Computed values

rutile titanium dioxide [P42/mnm], uniaxial ε_[100] = +2%, ε_⊥ = 0 by DFT-PBEsol → mean distance to the nearest neighbour 1.949 Å, shortest distance from Ti to its first shell of neighbours 1.949 Å, longest distance from Ti to its first shell of neighbours 2.003 Å